Relaxed structures from a DFT study of Ir(C2H4)2(acac) adsorbed on Ir(111) precovered with 23.0 B per nm²

They can include metastable forms and reference structures, such as a clean host or a free molecule. Learned potentials proposed many of the starting structures, and made any amorphous part.

A slab (B37C9H15Ir151O2), relaxed in rev-vdW-DF2 with the first 100 atoms held:
214
Lattice="13.643 0 0 -6.8215 11.8152 0 0 0 32.5" pbc="T T F"
Ir 1.364 0.788 6
Ir 4.093 0.788 6
Ir 6.821 0.788 6
Ir 9.55 0.788 6
Ir 12.279 0.788 6
Ir 0 3.151 6
Ir 2.729 3.151 6
Ir 5.457 3.151 6
Ir 8.186 3.151 6
Ir 10.914 3.151 6
Ir -1.364 5.514 6
Ir 1.364 5.514 6
Ir 4.093 5.514 6
Ir 6.822 5.514 6
Ir 9.55 5.514 6
Ir -2.729 7.877 6
Ir 0 7.877 6
Ir 2.729 7.877 6
Ir 5.457 7.877 6
Ir 8.186 7.877 6
Ir -4.093 10.24 6
Ir -1.364 10.24 6
Ir 1.364 10.24 6
Ir 4.093 10.24 6
Ir 6.822 10.24 6
Ir 0 0 8.228
Ir 2.729 0 8.228
Ir 5.457 0 8.228
Ir 8.186 0 8.228
Ir 10.914 0 8.228
Ir -1.364 2.363 8.228
Ir 1.364 2.363 8.228
Ir 4.093 2.363 8.228
Ir 6.822 2.363 8.228
Ir 9.55 2.363 8.228
Ir -2.729 4.726 8.228
Ir 0 4.726 8.228
Ir 2.729 4.726 8.228
Ir 5.457 4.726 8.228
Ir 8.186 4.726 8.228
Ir -4.093 7.089 8.228
Ir -1.364 7.089 8.228
Ir 1.364 7.089 8.228
Ir 4.093 7.089 8.228
Ir 6.821 7.089 8.228
Ir -5.457 9.452 8.228
Ir -2.729 9.452 8.228
Ir 0 9.452 8.228
Ir 2.729 9.452 8.228
Ir 5.457 9.452 8.228
Ir 0 1.575 10.456
Ir 2.729 1.575 10.456
Ir 5.457 1.575 10.456
Ir 8.186 1.575 10.456
Ir 10.914 1.575 10.456
Ir -1.364 3.938 10.456
Ir 1.364 3.938 10.456
Ir 4.093 3.938 10.456
Ir 6.822 3.938 10.456
Ir 9.55 3.938 10.456
Ir -2.729 6.301 10.456
Ir 0 6.301 10.456
Ir 2.729 6.301 10.456
Ir 5.457 6.301 10.456
Ir 8.186 6.301 10.456
Ir -4.093 8.665 10.456
Ir -1.364 8.665 10.456
Ir 1.364 8.665 10.456
Ir 4.093 8.665 10.456
Ir 6.821 8.665 10.456
Ir -5.457 11.027 10.456
Ir -2.729 11.027 10.456
Ir 0 11.027 10.456
Ir 2.729 11.027 10.456
Ir 5.457 11.027 10.456
Ir 1.364 0.788 12.684
Ir 4.093 0.788 12.684
Ir 6.821 0.788 12.684
Ir 9.55 0.788 12.684
Ir 12.279 0.788 12.684
Ir 0 3.151 12.684
Ir 2.729 3.151 12.684
Ir 5.457 3.151 12.684
Ir 8.186 3.151 12.684
Ir 10.914 3.151 12.684
Ir -1.364 5.514 12.684
Ir 1.364 5.514 12.684
Ir 4.093 5.514 12.684
Ir 6.822 5.514 12.684
Ir 9.55 5.514 12.684
Ir -2.729 7.877 12.684
Ir 0 7.877 12.684
Ir 2.729 7.877 12.684
Ir 5.457 7.877 12.684
Ir 8.186 7.877 12.684
Ir -4.093 10.24 12.684
Ir -1.364 10.24 12.684
Ir 1.364 10.24 12.684
Ir 4.093 10.24 12.684
Ir 6.822 10.24 12.684
Ir 0.004 0.006 14.859
Ir 2.742 0.009 14.878
Ir 10.91 0.004 14.885
Ir 12.263 2.34 14.903
Ir 1.366 2.377 14.945
Ir 4.099 2.364 14.886
Ir 6.828 2.357 14.888
Ir 9.546 2.362 14.947
Ir 0.008 4.729 14.872
Ir 2.737 4.715 14.913
Ir 5.461 4.736 14.876
Ir 8.186 4.742 14.928
Ir 10.88 4.701 14.862
Ir -1.358 7.094 14.897
Ir 1.361 7.081 14.904
Ir 4.079 7.104 14.896
Ir 6.841 7.1 14.874
Ir 9.535 7.094 14.88
Ir 2.715 9.435 14.893
Ir 8.194 9.427 14.889
Ir -2.718 9.456 14.947
Ir 5.451 9.459 14.916
Ir -1.352 11.794 14.898
Ir 1.355 11.812 14.91
Ir -0.017 9.451 14.957
Ir 5.459 1.587 17.038
Ir -1.425 3.914 17.037
Ir -2.689 6.257 17
Ir 5.444 6.388 17.038
Ir -5.487 11.047 17.032
Ir 1.348 8.628 17.124
Ir 2.756 11.011 17.06
Ir 5.473 11.094 17.098
Ir 2.747 1.58 17.241
Ir 6.808 3.977 17.2
Ir -0.024 6.279 17.202
Ir 2.747 6.309 17.214
Ir -4.092 8.775 17.215
Ir -0.002 1.588 17.303
Ir 8.186 1.61 17.292
Ir 4.058 3.912 17.258
Ir 1.377 3.962 17.325
Ir 8.229 6.355 17.326
Ir 6.814 8.75 17.305
Ir -2.753 11.037 17.288
Ir 9.531 3.951 17.405
Ir 4.061 8.707 17.378
Ir 10.954 1.516 17.456
Ir -1.419 8.605 17.459
Ir -0.012 10.977 17.538
B 5.365 4.841 18.513
B -3.815 7.125 18.47
B 1.367 0.752 18.6
B -0.144 3.126 18.635
B 6.777 7.175 18.603
B 1.573 11.786 18.581
B 5.34 0.183 18.654
B 11.035 3.256 18.745
B 0.101 9.256 18.757
B 5.416 9.879 18.829
B 7.011 10.373 18.801
B 6.993 2.616 18.867
B -2.122 7.029 18.933
B 3.1 0.253 19.026
B 3.723 2.422 19.049
B 0.215 4.825 19.002
B 4.048 7.135 18.955
B 7.961 4.179 19.061
B 7.02 5.519 19.13
B -3.801 10.085 19.117
B 3.24 11.514 19.115
B 9.562 1.297 19.18
B 5.533 1.871 19.159
B 8.799 2.743 19.159
B 2.923 3.847 19.153
B 1.985 5.193 19.173
B -2.951 8.532 19.181
B -1.323 4.154 19.349
B 5.481 6.314 19.31
B 2.331 6.914 19.251
B -5.194 11.07 19.297
B 1.193 8.179 19.362
B 2.923 8.508 19.388
B 3.833 9.944 19.4
B -0.999 5.919 19.459
B 0.659 6.434 19.453
B 4.356 1.017 19.97
H 9.058 6.909 20.478
H 7.749 9.042 20.731
Ir -3.201 9.25 21.186
O -1.44 10.359 21.246
H 7.249 1.06 21.253
C 9.143 7.51 21.387
C 8.4 8.688 21.533
H 0.877 11.149 21.522
C 4.56 0.792 21.608
C -1.226 11.553 21.566
H 2.361 2.42 21.741
C 7.012 0.139 21.812
H -0.851 8.155 21.872
H 4.963 1.724 22.028
H -2.099 6.826 22.023
C 3.198 0.503 22.13
O -4.134 11.19 22.138
C -1.862 7.878 22.185
H 9.44 6.934 22.265
H 8.155 9.066 22.529
C 2.395 1.69 22.57
H 1.379 1.383 22.842
H 7.139 0.373 22.883
C -2.54 8.649 23.172
H 2.884 2.194 23.418
H -2.019 9.481 23.656
H -3.328 8.199 23.781

A slab (B37C9H15Ir151O2), relaxed in rev-vdW-DF2 with the first 100 atoms held:
214
Lattice="13.643 0 0 -6.8215 11.8152 0 0 0 32.5" pbc="T T F"
Ir 1.364 0.788 6
Ir 4.093 0.788 6
Ir 6.821 0.788 6
Ir 9.55 0.788 6
Ir 12.279 0.788 6
Ir 0 3.151 6
Ir 2.729 3.151 6
Ir 5.457 3.151 6
Ir 8.186 3.151 6
Ir 10.914 3.151 6
Ir -1.364 5.514 6
Ir 1.364 5.514 6
Ir 4.093 5.514 6
Ir 6.822 5.514 6
Ir 9.55 5.514 6
Ir -2.729 7.877 6
Ir 0 7.877 6
Ir 2.729 7.877 6
Ir 5.457 7.877 6
Ir 8.186 7.877 6
Ir -4.093 10.24 6
Ir -1.364 10.24 6
Ir 1.364 10.24 6
Ir 4.093 10.24 6
Ir 6.822 10.24 6
Ir 0 0 8.228
Ir 2.729 0 8.228
Ir 5.457 0 8.228
Ir 8.186 0 8.228
Ir 10.914 0 8.228
Ir -1.364 2.363 8.228
Ir 1.364 2.363 8.228
Ir 4.093 2.363 8.228
Ir 6.822 2.363 8.228
Ir 9.55 2.363 8.228
Ir -2.729 4.726 8.228
Ir 0 4.726 8.228
Ir 2.729 4.726 8.228
Ir 5.457 4.726 8.228
Ir 8.186 4.726 8.228
Ir -4.093 7.089 8.228
Ir -1.364 7.089 8.228
Ir 1.364 7.089 8.228
Ir 4.093 7.089 8.228
Ir 6.821 7.089 8.228
Ir -5.457 9.452 8.228
Ir -2.729 9.452 8.228
Ir 0 9.452 8.228
Ir 2.729 9.452 8.228
Ir 5.457 9.452 8.228
Ir 0 1.575 10.456
Ir 2.729 1.575 10.456
Ir 5.457 1.575 10.456
Ir 8.186 1.575 10.456
Ir 10.914 1.575 10.456
Ir -1.364 3.938 10.456
Ir 1.364 3.938 10.456
Ir 4.093 3.938 10.456
Ir 6.822 3.938 10.456
Ir 9.55 3.938 10.456
Ir -2.729 6.301 10.456
Ir 0 6.301 10.456
Ir 2.729 6.301 10.456
Ir 5.457 6.301 10.456
Ir 8.186 6.301 10.456
Ir -4.093 8.665 10.456
Ir -1.364 8.665 10.456
Ir 1.364 8.665 10.456
Ir 4.093 8.665 10.456
Ir 6.821 8.665 10.456
Ir -5.457 11.027 10.456
Ir -2.729 11.027 10.456
Ir 0 11.027 10.456
Ir 2.729 11.027 10.456
Ir 5.457 11.027 10.456
Ir 1.364 0.788 12.684
Ir 4.093 0.788 12.684
Ir 6.821 0.788 12.684
Ir 9.55 0.788 12.684
Ir 12.279 0.788 12.684
Ir 0 3.151 12.684
Ir 2.729 3.151 12.684
Ir 5.457 3.151 12.684
Ir 8.186 3.151 12.684
Ir 10.914 3.151 12.684
Ir -1.364 5.514 12.684
Ir 1.364 5.514 12.684
Ir 4.093 5.514 12.684
Ir 6.822 5.514 12.684
Ir 9.55 5.514 12.684
Ir -2.729 7.877 12.684
Ir 0 7.877 12.684
Ir 2.729 7.877 12.684
Ir 5.457 7.877 12.684
Ir 8.186 7.877 12.684
Ir -4.093 10.24 12.684
Ir -1.364 10.24 12.684
Ir 1.364 10.24 12.684
Ir 4.093 10.24 12.684
Ir 6.822 10.24 12.684
Ir 2.74 0.008 14.896
Ir 10.916 0.013 14.881
Ir 6.818 2.34 14.854
Ir 12.268 2.339 14.917
Ir 4.078 2.359 14.892
Ir 9.55 2.367 14.933
Ir 0.008 4.732 14.88
Ir 2.736 4.713 14.919
Ir 5.451 4.744 14.858
Ir 8.183 4.739 14.89
Ir 10.883 4.725 14.88
Ir -1.368 7.087 14.926
Ir 1.358 7.08 14.902
Ir 4.073 7.103 14.888
Ir 6.832 7.105 14.883
Ir 9.522 7.071 14.895
Ir -2.723 9.45 14.934
Ir 2.716 9.437 14.892
Ir 8.177 9.426 14.873
Ir 5.448 9.463 14.903
Ir -6.804 11.813 14.87
Ir -1.355 11.79 14.881
Ir 1.362 11.812 14.907
Ir 1.374 2.373 14.989
Ir -0.015 9.45 14.959
Ir 5.485 1.615 17.012
Ir -1.422 3.92 17.041
Ir 5.484 6.383 17.004
Ir 6.811 3.969 17.06
Ir -2.771 6.261 17.103
Ir -4.078 8.642 17.124
Ir 1.369 8.617 17.115
Ir -5.416 10.97 17.106
Ir 2.79 11.024 17.058
Ir 5.505 11.093 17.076
Ir 8.206 1.624 17.249
Ir -0.041 6.281 17.212
Ir 2.765 6.314 17.204
Ir 0.012 1.592 17.342
Ir 4.125 3.965 17.294
Ir 4.096 8.712 17.338
Ir -2.694 11.046 17.273
Ir 2.753 1.593 17.363
Ir 1.408 3.972 17.351
Ir 9.538 3.953 17.358
Ir 6.816 8.677 17.351
Ir 10.966 1.517 17.49
Ir 8.229 6.367 17.54
Ir -1.416 8.629 17.453
Ir 0.054 10.973 17.474
B 5.609 4.918 18.524
B 8.421 0.006 18.563
B 5.526 0.201 18.586
B -0.134 3.167 18.642
B 1.23 0.665 18.689
B 11.037 3.295 18.741
B 0.136 9.264 18.725
B -3.948 10.081 18.718
B 6.909 10.493 18.72
B 6.972 2.639 18.796
B 5.397 9.833 18.797
B 7.808 4.272 18.889
B -2.012 7.168 18.924
B 4.115 7.192 18.921
B 2.872 0.144 19.049
B 3.884 2.642 19.042
B 0.243 4.871 19.003
B -3.776 6.772 18.996
B -3.136 8.495 19.048
B 8.732 2.828 19.108
B 7.09 7.527 19.093
B 3.263 11.587 19.099
B 9.511 1.371 19.161
B 5.553 1.869 19.206
B 2.973 3.956 19.184
B 2.008 5.255 19.168
B 5.601 6.454 19.222
B 2.381 6.962 19.229
B -1.312 4.211 19.336
B 4.203 0.995 19.434
B 1.225 8.207 19.364
B 2.945 8.555 19.37
B 3.827 9.997 19.383
B 7.211 5.732 19.541
B -0.947 5.986 19.459
B 0.712 6.472 19.467
B -5.276 10.944 19.496
H -1.849 10.555 20.201
H 9.601 5.034 20.396
O 7.766 7.897 20.354
C 9.496 6.129 20.478
C 8.02 6.444 20.747
Ir -4.306 9.366 20.828
C -2.255 10.08 21.092
H 6.677 10.292 21.353
H -1.665 9.24 21.464
C -3.307 6.594 21.603
H -3.397 11.81 21.71
H -2.056 4.861 21.75
C -3.12 10.78 21.948
O -3.326 7.784 22.001
C 7.576 10.446 21.953
C 7.479 6.117 22.124
H -5.774 11.484 22.116
H 7.491 5.02 22.232
H 6.431 6.445 22.207
C -2.517 5.612 22.407
C 8.06 9.419 22.744
H 7.518 8.479 22.767
H -1.767 6.115 23.028
H 8.059 6.546 22.955
H -3.153 10.511 23.006
H 10.417 5.072 23.061
H -4.899 9.602 23.572

A slab (B37C9H15Ir151O2), relaxed in rev-vdW-DF2 with the first 100 atoms held:
214
Lattice="13.643 0 0 -6.8215 11.8152 0 0 0 32.5" pbc="T T F"
Ir 1.364 0.788 6
Ir 4.093 0.788 6
Ir 6.821 0.788 6
Ir 9.55 0.788 6
Ir 12.279 0.788 6
Ir 0 3.151 6
Ir 2.729 3.151 6
Ir 5.457 3.151 6
Ir 8.186 3.151 6
Ir 10.914 3.151 6
Ir -1.364 5.514 6
Ir 1.364 5.514 6
Ir 4.093 5.514 6
Ir 6.822 5.514 6
Ir 9.55 5.514 6
Ir -2.729 7.877 6
Ir 0 7.877 6
Ir 2.729 7.877 6
Ir 5.457 7.877 6
Ir 8.186 7.877 6
Ir -4.093 10.24 6
Ir -1.364 10.24 6
Ir 1.364 10.24 6
Ir 4.093 10.24 6
Ir 6.822 10.24 6
Ir 0 0 8.228
Ir 2.729 0 8.228
Ir 5.457 0 8.228
Ir 8.186 0 8.228
Ir 10.914 0 8.228
Ir -1.364 2.363 8.228
Ir 1.364 2.363 8.228
Ir 4.093 2.363 8.228
Ir 6.822 2.363 8.228
Ir 9.55 2.363 8.228
Ir -2.729 4.726 8.228
Ir 0 4.726 8.228
Ir 2.729 4.726 8.228
Ir 5.457 4.726 8.228
Ir 8.186 4.726 8.228
Ir -4.093 7.089 8.228
Ir -1.364 7.089 8.228
Ir 1.364 7.089 8.228
Ir 4.093 7.089 8.228
Ir 6.821 7.089 8.228
Ir -5.457 9.452 8.228
Ir -2.729 9.452 8.228
Ir 0 9.452 8.228
Ir 2.729 9.452 8.228
Ir 5.457 9.452 8.228
Ir 0 1.575 10.456
Ir 2.729 1.575 10.456
Ir 5.457 1.575 10.456
Ir 8.186 1.575 10.456
Ir 10.914 1.575 10.456
Ir -1.364 3.938 10.456
Ir 1.364 3.938 10.456
Ir 4.093 3.938 10.456
Ir 6.822 3.938 10.456
Ir 9.55 3.938 10.456
Ir -2.729 6.301 10.456
Ir 0 6.301 10.456
Ir 2.729 6.301 10.456
Ir 5.457 6.301 10.456
Ir 8.186 6.301 10.456
Ir -4.093 8.665 10.456
Ir -1.364 8.665 10.456
Ir 1.364 8.665 10.456
Ir 4.093 8.665 10.456
Ir 6.821 8.665 10.456
Ir -5.457 11.027 10.456
Ir -2.729 11.027 10.456
Ir 0 11.027 10.456
Ir 2.729 11.027 10.456
Ir 5.457 11.027 10.456
Ir 1.364 0.788 12.684
Ir 4.093 0.788 12.684
Ir 6.821 0.788 12.684
Ir 9.55 0.788 12.684
Ir 12.279 0.788 12.684
Ir 0 3.151 12.684
Ir 2.729 3.151 12.684
Ir 5.457 3.151 12.684
Ir 8.186 3.151 12.684
Ir 10.914 3.151 12.684
Ir -1.364 5.514 12.684
Ir 1.364 5.514 12.684
Ir 4.093 5.514 12.684
Ir 6.822 5.514 12.684
Ir 9.55 5.514 12.684
Ir -2.729 7.877 12.684
Ir 0 7.877 12.684
Ir 2.729 7.877 12.684
Ir 5.457 7.877 12.684
Ir 8.186 7.877 12.684
Ir -4.093 10.24 12.684
Ir -1.364 10.24 12.684
Ir 1.364 10.24 12.684
Ir 4.093 10.24 12.684
Ir 6.822 10.24 12.684
Ir 0.003 0.009 14.848
Ir 2.751 0.02 14.868
Ir 10.914 0.006 14.888
Ir 12.265 2.341 14.914
Ir 4.094 2.361 14.896
Ir 6.827 2.358 14.891
Ir 9.546 2.364 14.948
Ir 0.007 4.729 14.873
Ir 2.734 4.714 14.913
Ir 5.459 4.734 14.875
Ir 8.185 4.74 14.932
Ir 10.88 4.711 14.875
Ir -1.36 7.09 14.909
Ir 1.363 7.079 14.903
Ir 4.08 7.101 14.895
Ir 6.837 7.096 14.877
Ir 9.536 7.082 14.875
Ir 2.717 9.435 14.892
Ir 8.183 9.42 14.856
Ir -2.716 9.459 14.922
Ir 5.449 9.459 14.917
Ir -1.353 11.797 14.902
Ir 1.357 11.813 14.912
Ir 1.366 2.376 14.97
Ir -0.015 9.452 14.954
Ir -1.431 3.916 17.041
Ir -2.697 6.267 17.047
Ir 5.445 6.387 17.042
Ir -5.487 11.048 16.966
Ir 5.453 1.584 17.054
Ir 1.36 8.629 17.121
Ir -4.101 8.742 17.107
Ir 2.768 11.009 17.06
Ir 5.489 11.101 17.111
Ir 6.803 3.974 17.199
Ir -0.024 6.282 17.2
Ir 2.749 6.308 17.21
Ir 2.713 1.548 17.302
Ir 8.185 1.605 17.29
Ir 4.047 3.901 17.255
Ir 1.37 3.96 17.34
Ir 8.221 6.35 17.345
Ir 6.82 8.749 17.31
Ir -2.77 11.044 17.281
Ir -0.003 1.587 17.354
Ir 9.524 3.946 17.42
Ir -1.409 8.614 17.42
Ir 4.075 8.706 17.37
Ir 10.95 1.519 17.489
Ir -0.01 10.982 17.517
B 5.356 4.834 18.509
B -3.856 7.172 18.487
B 1.283 0.571 18.634
B -0.159 3.165 18.65
B 6.771 7.175 18.617
B 1.579 11.774 18.577
B 5.364 0.165 18.654
B 0.113 9.266 18.735
B 7.135 10.431 18.745
B 6.958 2.592 18.846
B 11.038 3.284 18.752
B 5.511 9.885 18.843
B 4.053 7.135 18.949
B 3.731 2.438 19.045
B 0.193 4.877 19.006
B -2.162 7.149 18.993
B -3.019 8.668 19.02
B -3.835 10.104 18.996
B 3.049 0.169 19.091
B 2.902 3.848 19.147
B 7.94 4.159 19.074
B 7.017 5.511 19.138
B 3.262 11.511 19.105
B 9.535 1.281 19.198
B 5.513 1.834 19.204
B 8.765 2.72 19.172
B 1.97 5.209 19.176
B 2.337 6.931 19.243
B 5.477 6.303 19.315
B -1.341 4.207 19.352
B -1.026 5.994 19.445
B 0.657 6.475 19.441
B 1.218 8.214 19.362
B 2.956 8.526 19.379
B 3.912 9.952 19.391
B -5.189 11.05 19.708
B 4.326 0.991 19.962
H 13.007 0.938 20.839
H 8.314 8.385 21.193
H 6.855 0.618 21.255
H -0.761 10.772 21.255
H 4.496 3.369 21.369
C -5.464 11.044 21.446
H 7.201 10.553 21.514
C -0.085 1.274 21.733
H -0.007 2.367 21.732
C 1.27 0.646 21.776
C -0.631 11.732 21.765
C -4.387 10.175 21.899
O 2.255 1.392 22.049
H 6.114 2.742 21.982
H -3.752 8.134 22.027
C -4.681 8.715 22.02
Ir 4.23 0.737 22.144
C 5.025 2.746 22.093
O -3.213 10.567 22.158
H 12.977 0.943 22.611
H 8.409 8.538 22.959
C 5.969 0.025 23.151
C 4.428 2.486 23.346
H 3.422 2.864 23.544
H 6.481 0.805 23.72
H -1.156 10.963 23.731
H 5.034 2.289 24.233
